Calculated properties

r2SCAN+SOC run on NbMo7 in Im-3m finished: D(E) averaged from about 0.2 eV below to about 0.2 eV above E_F = 0.571 states/eV per atom
r2SCAN run on NaPtPS4 in I4/mcm, at 0.5 GPa finished: lowest zone-centre optic mode frequency (negative when imaginary) = 58.44 cm-1, mean high-frequency relative permittivity = 5.086, isotropically averaged refractive index n(λ → ∞) = 2.255